HSE06 band edges on the r²SCAN+rVV10 line-up predicts that t-PbZr0.5Ti0.5O3(001) (space group P4mm) between TiC(001) electrodes in short circuit (17 cation planes thick, ending in PbO, ordered alloy, rock-salt TiC strained to fit the film, abrupt single-domain model) (remark: this method missed its lab check; the electrode is strained by up to 7.7%; a band edge is near the Fermi level in r2SCAN+rVV10, so carriers may spill into the film) has an n-type SBH (polarization away from the interface) of 1.74 eV, a φBn at the interface where P points from the film into the electrode of 0.32 eV, a hole barrier height for polarization directed away from the interface of 1.82 eV and a depth of the valence-band maximum below the electrode Fermi level (P toward the interface) of 3.23 eV.
PBEsol with a finer k-mesh on r²SCAN+rVV10 geometries predicts that a shorted metal-ferroelectric-metal structure of Pca2_1 HfO2(001) with Mo(110) as top and bottom electrodes (8 cation planes thick, bcc Mo strained to fit the film, abrupt single-domain model, polarization counted from cubic fluorite, with 1/2 H added for each outermost cation at its top interface, polarized away from the top interface) (remark: the same calculation in HSE06 missed its lab check) has an n-type SBH (polarization away from the interface) of 1.55 eV, a φBn at the interface where P points from the film into the electrode of 2.09 eV, a hole barrier height for polarization directed away from the interface of 2.86 eV and a depth of the valence-band maximum below the electrode Fermi level (P toward the interface) of 2.31 eV.
PBEsol on r²SCAN+rVV10 geometries predicts that a shorted capacitor of wurtzite Ga0.67Sc0.33N (0001) between Ag(111) electrodes (8 cation planes thick, ordered alloy with zigzag chains of the rarer cation, fcc Ag strained to fit the film, abrupt single-domain model) (remark: the same calculation in HSE06 missed its lab check) has an n-type SBH (polarization away from the interface) of 2.10 eV, a φBn at the interface where P points from the film into the electrode of 1.39 eV, a hole barrier height for polarization directed away from the interface of 0.90 eV and a depth of the valence-band maximum below the electrode Fermi level (P toward the interface) of 1.61 eV.
r²SCAN+rVV10 predicts that an orthorhombic (Pca2_1) Hf0.5Zr0.5O2(001) ferroelectric capacitor with Ta-terminated TaN(111) electrodes at zero bias (8 cation planes thick, ordered alloy, rock-salt TaN strained to fit the film, abrupt single-domain model, polarization counted from cubic fluorite, with 1/2 O removed and 1/2 F added for each outermost cation at its top interface, polarized toward the top interface) (remark: the same calculation in HSE06 missed its lab check; an electrode reconstructed) has an n-type SBH (polarization away from the interface) of 0.85 eV, a φBn at the interface where P points from the film into the electrode of 1.58 eV, a hole barrier height for polarization directed away from the interface of 3.76 eV and a depth of the valence-band maximum below the electrode Fermi level (P toward the interface) of 3.04 eV.
PBEsol on r²SCAN+rVV10 geometries predicts that a Pca2_1 Hf0.5Zr0.5O2(111) ferroelectric capacitor with Pt(111) electrodes under short-circuit boundary conditions (6 cation planes thick, ordered alloy, fcc Pt strained to fit the film, abrupt single-domain model, polarization counted from cubic fluorite, with 1/2 O added for each outermost cation at its top interface, polarized away from the top interface) (remark: the same calculation in HSE06 missed its lab check; an electrode reconstructed) has an n-type SBH (polarization away from the interface) of 2.81 eV, a φBn at the interface where P points from the film into the electrode of 2.12 eV, a hole barrier height for polarization directed away from the interface of 1.19 eV and a depth of the valence-band maximum below the electrode Fermi level (P toward the interface) of 1.87 eV.
RPBE on r²SCAN+rVV10 geometries gives a shorted capacitor of polar (Pca21) Hf0.5Zr0.5O2 (111) between Rh(111) electrodes (6 cation planes thick, ordered alloy, fcc Rh strained to fit the film, abrupt single-domain model, polarization counted from cubic fluorite, with 1/2 N added for each outermost cation at its top interface, polarized toward the top interface) (remark: the same calculation in HSE06 missed its lab check) an n-type SBH (polarization away from the interface) of 1.90 eV, a φBn at the interface where P points from the film into the electrode of 2.12 eV, a hole barrier height for polarization directed away from the interface of 2.24 eV and a depth of the valence-band maximum below the electrode Fermi level (P toward the interface) of 2.03 eV.
r²SCAN+rVV10 gives a wurtzite Al0.67Sc0.33N(0001) capacitor with short-circuited Mo(110) electrodes (8 cation planes thick, ordered alloy with zigzag chains of the rarer cation, bcc Mo strained to fit the film, abrupt single-domain model, with Nb in place of the metal of the electrode's first plane at its top interface, polarized toward the top interface) (remark: the same calculation in HSE06 missed its lab check) an n-type SBH (polarization away from the interface) of 1.05 eV, a φBn at the interface where P points from the film into the electrode of 1.37 eV, a hole barrier height for polarization directed away from the interface of 2.28 eV and a depth of the valence-band maximum below the electrode Fermi level (P toward the interface) of 1.97 eV.
RPBE on r²SCAN+rVV10 geometries predicts that a shorted capacitor of wurtzite Al0.67Sc0.33N (0001) between Ti-ended TiN(111) electrodes (8 cation planes thick, ordered alloy with zigzag chains of the rarer cation, rock-salt TiN strained to fit the film, abrupt single-domain model, with Mo in place of the metal of the electrode's first plane at its top interface, polarized away from the top interface) (remark: the same calculation in HSE06 missed its lab check; the electrode is strained by up to 5.6%; an electrode reconstructed) has an n-type SBH (polarization away from the interface) of 0.76 eV, a φBn at the interface where P points from the film into the electrode of 1.53 eV, a hole barrier height for polarization directed away from the interface of 2.27 eV and a depth of the valence-band maximum below the electrode Fermi level (P toward the interface) of 1.49 eV.
HSE06 band edges on the r²SCAN+rVV10 line-up gives a shorted metal-ferroelectric-metal structure of Pca2_1 ZrO2(111) with Ru(0001) as top and bottom electrodes (8 cation layers thick, hcp Ru strained to match the film, abrupt interfaces, single domain, polarization relative to cubic fluorite) (remark: this method missed its lab check) an n-type SBH (polarization away from the interface) of 2.04 eV, a φBn at the interface where P points from the film into the electrode of 2.30 eV, a hole barrier height for polarization directed away from the interface of 3.48 eV and a depth of the valence-band maximum below the electrode Fermi level (P toward the interface) of 3.22 eV.
LDA on r²SCAN+rVV10 geometries predicts that a shorted metal-ferroelectric-metal structure of Pca2_1 Hf0.5Zr0.5O2(001) with W(110) as top and bottom electrodes (8 cation planes thick, ordered alloy, bcc W strained to fit the film, abrupt single-domain model, polarization counted from cubic fluorite, with 1/2 O removed for each outermost cation at its top interface, polarized toward the top interface) (remark: the same calculation in HSE06 missed its lab check) has a φBn at the interface where P points from the film into the electrode of 0.90 eV.
RPBE on r²SCAN+rVV10 geometries gives a shorted capacitor of polar (Pca21) HfO2 (111) between Cr(111) electrodes (6 cation planes thick, bcc Cr strained to fit the film, abrupt single-domain model, polarization counted from cubic fluorite) (remark: the same calculation in HSE06 missed its lab check; the electrode is strained by up to 5.6%; sensitive to spin) an n-type SBH (polarization away from the interface) of 1.27 eV, a φBn at the interface where P points from the film into the electrode of 1.70 eV, a hole barrier height for polarization directed away from the interface of 3.32 eV and a depth of the valence-band maximum below the electrode Fermi level (P toward the interface) of 2.89 eV.
TASK on r²SCAN+rVV10 geometries gives a shorted capacitor of polar (Pca21) Hf0.5Zr0.5O2 (001) on Ti-ended TiN(111) and under Ta-ended TaN(111) (8 cation planes thick, ordered alloy, rock-salt TiN and rock-salt TaN strained to fit the film, abrupt single-domain model, polarization counted from cubic fluorite, polarized away from the top interface) (remark: the same calculation in HSE06 missed its lab check; an electrode reconstructed; the film became distorted at an interface) an n-type SBH (polarization away from the interface) of 1.26 eV, a φBn at the interface where P points from the film into the electrode of 0.46 eV, a hole barrier height for polarization directed away from the interface of 4.05 eV and a depth of the valence-band maximum below the electrode Fermi level (P toward the interface) of 4.85 eV.
RPBE on r²SCAN+rVV10 geometries gives a short-circuited Ir(110)/Hf0.5Zr0.5O2(001)/Ir(110) capacitor with a monoclinic (P21/c) film (8 cation planes thick, ordered alloy, clamped to the polar phase's lattice, twofold axis a along the polar phase's long axis, fcc Ir strained to fit the film, abrupt single-domain model) (remark: the same calculation in HSE06 missed its lab check) a (φn,top + φn,bottom)/2 of 1.87 eV and an average p-type Schottky barrier height of the two interfaces of 2.09 eV.
PBEsol on r²SCAN+rVV10 geometries predicts that a shorted capacitor of polar (Pca21) HfO2 (001) between W(110) electrodes (8 cation planes thick, bcc W strained to fit the film, abrupt single-domain model, polarization counted from cubic fluorite, with 1/2 H added for each outermost cation at its top interface, polarized toward the top interface) (remark: the same calculation in HSE06 missed its lab check) has an n-type SBH (polarization away from the interface) of 1.59 eV, a φBn at the interface where P points from the film into the electrode of 1.91 eV, a hole barrier height for polarization directed away from the interface of 2.80 eV and a depth of the valence-band maximum below the electrode Fermi level (P toward the interface) of 2.49 eV.
HSE06 band edges on the r²SCAN+rVV10 line-up gives a shorted capacitor of monoclinic (P21/c) ZrO2 (001) between O-ended RuO2(100) electrodes (8 cation planes thick, clamped to the polar phase's lattice, twofold axis a along the polar phase's long axis, rutile RuO2 strained to fit the film, abrupt single-domain model) (remark: this method missed its lab check; an electrode reconstructed) a (φn,top + φn,bottom)/2 of 2.96 eV and an average p-type Schottky barrier height of the two interfaces of 2.33 eV.
HSE06 band edges on the r²SCAN+rVV10 line-up gives a short-circuited SrRuO3/PbTiO3/SrRuO3 (001) capacitor with a tetragonal P4mm film and RuO2-terminated electrodes (17 cation planes thick, ending in PbO, cubic perovskite SrRuO3 strained to fit the film, abrupt single-domain model, with La in place of all the outermost cations at its top interface, polarized away from the top interface, reached by spontaneous reversal from the opposite polarity) (remark: this method missed its lab check; sensitive to spin; carriers spilled into the film in r2SCAN+rVV10, so barriers and fields reflect a pinned band edge, not the interface) an n-type SBH (polarization away from the interface) of 1.26 eV, a φBn at the interface where P points from the film into the electrode of 0.42 eV, a hole barrier height for polarization directed away from the interface of 1.65 eV and a depth of the valence-band maximum below the electrode Fermi level (P toward the interface) of 2.49 eV.
PBEsol with a finer k-mesh on r²SCAN+rVV10 geometries predicts that a wurtzite Zn0.67Mg0.33O(0001) capacitor with short-circuited Cu(111) electrodes (MFM stack with abrupt interfaces, single-domain FE of 8 cation layers, lower-fraction cation in ordered zigzag chains, FCC copper strained to the FE lattice) (remark: the same calculation in HSE06 missed its lab check; a band edge is near the Fermi level in r2SCAN+rVV10, so carriers may spill into the film) has an n-type SBH (polarization away from the interface) of 0.00 eV, a φBn at the interface where P points from the film into the electrode of 0.22 eV, a hole barrier height for polarization directed away from the interface of 1.62 eV and a depth of the valence-band maximum below the electrode Fermi level (P toward the interface) of 1.39 eV.
PBEsol with a finer k-mesh on r²SCAN+rVV10 geometries predicts that a wurtzite AlN(0001) capacitor with short-circuited Pt(111) electrodes (8 cation planes thick, fcc Pt strained to fit the film, abrupt single-domain model, with 1/3 H added for each outermost cation at its top interface, polarized away from the top interface) (remark: the same calculation in HSE06 missed its lab check; an electrode reconstructed) has an n-type SBH (polarization away from the interface) of 2.90 eV, a φBn at the interface where P points from the film into the electrode of 2.99 eV, a hole barrier height for polarization directed away from the interface of 1.33 eV and a depth of the valence-band maximum below the electrode Fermi level (P toward the interface) of 1.24 eV.
PBEsol with a finer k-mesh on r²SCAN+rVV10 geometries predicts that a shorted capacitor of wurtzite Al0.67Sc0.33N (0001) on Mo(110) and under Ru(0001) (8 cation planes thick, ordered alloy with zigzag chains of the rarer cation, bcc Mo and hcp Ru strained to fit the film, abrupt single-domain model, polarized away from the top interface) (remark: the same calculation in HSE06 missed its lab check) has an n-type SBH (polarization away from the interface) of 1.26 eV, a φBn at the interface where P points from the film into the electrode of 1.10 eV, a hole barrier height for polarization directed away from the interface of 1.51 eV and a depth of the valence-band maximum below the electrode Fermi level (P toward the interface) of 1.68 eV.
spin-polarized r²SCAN+rVV10 on geometries relaxed without spin gives a shorted capacitor of monoclinic (P21/c) HfO2 (001) between O-ended IrO2(100) electrodes (8 cation planes thick, clamped to the polar phase's lattice, twofold axis a along the polar phase's long axis, rutile IrO2 strained to fit the film, abrupt single-domain model) (remark: the same calculation in HSE06 missed its lab check; the electrode is strained by up to 5.1%; an electrode reconstructed) a (φn,top + φn,bottom)/2 of 2.71 eV and an average p-type Schottky barrier height of the two interfaces of 1.91 eV.
RPBE on r²SCAN+rVV10 geometries gives an orthorhombic (Pca2_1) ZrO2(001) ferroelectric capacitor with Ti-terminated TiN(111) electrodes at zero bias (8 cation planes thick, rock-salt TiN strained to fit the film, abrupt single-domain model, polarization counted from cubic fluorite, with 1 O removed for each outermost cation at its top interface, polarized toward the top interface) (remark: the same calculation in HSE06 missed its lab check; a band edge is near the Fermi level in r2SCAN+rVV10, so carriers may spill into the film; electrons in the film probably pin an interface's barrier; the film became distorted at an interface) an n-type SBH (polarization away from the interface) of 0.75 eV, a φBn at the interface where P points from the film into the electrode of 0.12 eV, a hole barrier height for polarization directed away from the interface of 3.21 eV and a depth of the valence-band maximum below the electrode Fermi level (P toward the interface) of 3.84 eV.
RPBE on r²SCAN+rVV10 geometries gives a shorted metal-ferroelectric-metal structure of Pca2_1 HfO2(111) with Ru(0001) as top and bottom electrodes (6 cation planes thick, hcp Ru strained to fit the film, abrupt single-domain model, polarization counted from cubic fluorite, with 1/2 O removed and 1/2 N added for each outermost cation at its top interface, polarized away from the top interface) (remark: the same calculation in HSE06 missed its lab check) an n-type SBH (polarization away from the interface) of 1.88 eV, a φBn at the interface where P points from the film into the electrode of 2.16 eV, a hole barrier height for polarization directed away from the interface of 2.67 eV and a depth of the valence-band maximum below the electrode Fermi level (P toward the interface) of 2.39 eV.
LDA on r²SCAN+rVV10 geometries predicts that a shorted capacitor of tetragonal (P4mm) PbZr0.5Ti0.5O3 (001) between Rh(001) electrodes (17 cation planes thick, ending in (Zr,Ti)O2, ordered alloy, fcc Rh strained to fit the film, abrupt single-domain model) (remark: the same calculation in HSE06 missed its lab check; the electrode is strained by up to 6.0%; a band edge may be pinned at the Fermi level) has an n-type SBH (polarization away from the interface) of 1.16 eV, a φBn at the interface where P points from the film into the electrode of 0.29 eV, a hole barrier height for polarization directed away from the interface of 1.19 eV and a depth of the valence-band maximum below the electrode Fermi level (P toward the interface) of 2.06 eV.
PBEsol on r²SCAN+rVV10 geometries gives a w-GaN(0001) capacitor with MoO2-terminated SrMoO3(001) electrodes under short-circuit boundary conditions (8-cation-plane slab, perovskite SrMoO3 (cubic phase) strained in plane to fit the ferroelectric, abrupt interfaces, no domain walls) (remark: the same calculation in HSE06 missed its lab check; a band edge is near the Fermi level in r2SCAN+rVV10, so carriers may spill into the film; in GaN, electron barriers came out too high and hole barriers too low) an n-type SBH (polarization away from the interface) of 1.19 eV, a φBn at the interface where P points from the film into the electrode of 0.11 eV, a hole barrier height for polarization directed away from the interface of 0.74 eV and a depth of the valence-band maximum below the electrode Fermi level (P toward the interface) of 1.82 eV.
PBEsol on r²SCAN+rVV10 geometries predicts that a shorted metal-ferroelectric-metal structure of Pca2_1 Hf0.5Zr0.5O2(111) with Ru(0001) as top and bottom electrodes (6 cation planes thick, ordered alloy, hcp Ru strained to fit the film, abrupt single-domain model, polarization counted from cubic fluorite, with Zn in place of all the outermost cations and 1 O removed for each outermost cation at its top interface, polarized away from the top interface) (remark: the same calculation in HSE06 missed its lab check) has an n-type SBH (polarization away from the interface) of 2.60 eV, a φBn at the interface where P points from the film into the electrode of 1.69 eV, a hole barrier height for polarization directed away from the interface of 1.41 eV and a depth of the valence-band maximum below the electrode Fermi level (P toward the interface) of 2.31 eV.